[hybrid DFT (HSE06)] H3GaNF3 (C2), Al substituting for Ga, 1 in 6 (remark: doubtful: the cell isn't fully relaxed): substitution energy = -3.37 eV
[r2SCAN+rVV10] Mn-Co-Al compound Mn₃CoAl₄ (P4/mmm), Ge-for-Al substitution (12-fold site), substitution level 1/16: density of states within about 0.4 eV of the Fermi level = 0.454 states/eV per atom, spin polarisation near the Fermi level = -28.64 %, net spin moment of the cell = 31.31 μB, largest spin moment on one atom = 2.848 μB
[r2SCAN+D3(BJ)] strontium telluride Sr₄Te₃ (R3̄m), neutral Sr-site vacancy (6-fold site), supercell size: 28 atoms, chemical potential limit: Sr-rich: formation energy = 3.15 eV
[DFT-LDA] Mg₈SiSn₃ (Pm3̄m), Ga-for-Sn substitution, substitution level 1/6 (remark: doubtful: it includes the strain energy of another functional's geometry): substitution energy = 0.40 eV
[DFT-LDA] Cd₂GeAs₄ (Pnma) (remark: doubtful: it includes the strain energy of another functional's geometry): formation energy = -0.02 eV per atom
[HISS] CaO₂ (calcium peroxide), (001) thin film, thickness ~14 Å, Sr replacing the outermost Ca atoms: ionization potential = 4.56 eV
[hybrid DFT (HSE06)] In2GaAl3Sb6 (P1), Pb substituting for Al (site 1 of 2), 1 in 9 (remark: doubtful): substitution energy = 1.48 eV
[DFT (PBEsol)] Li-Ca-Zn-Sn compound Li₅CaZn₅Sn (Cm): mean distance from Ca to its 14 nearest neighbours = 3.112 Å, mean distance from Li to its 14 nearest neighbours = 2.988 Å
[DFT-LDA] Li₂ZrO₃ (lithium zirconate) (Cmmm), (100) surface plane, 4.2 Å thick: electron affinity = 1.71 eV
[DFT-LDA] Sc₄CSeS₂ (I4/mmm): formation energy = -1.71 eV per atom
[HSE12s] Ta-W-Ir compound Ta₄W₃Ir (Pmmm): bulk modulus = 279 GPa
[PET-MAD-S 1.6+D3(BJ) (machine-learned potential)] Po2Bi2Se (C2/m): volume = 33.4 Å³ per atom
[BEEF-vdW] Mn-Cu-Ga compound MnCuGa (P6̄m2), (112̄0) surface plane, 10.2 Å thick: work function = 4.71 eV
[WC] barium strontium silicide Ba₃SrSi₈ (P3̄m1) (remark: doubtful: it includes the strain energy of another functional's geometry): formation energy = -0.43 eV per atom
[DD-RSH-CAM] Pb7S5Se2 (I4/mmm), neutral S-on-Se antisite, 28-atom cell: calculated widest gap near the Fermi level = 0.599 eV, calculated gap between filled and empty levels = 0.599 eV
[hybrid DFT (HSE06)] Hf-Co-Pt compound HfCoPt₂ (I4/mmm), (100) surface plane, 5.8 Å thick: work function = 4.56 eV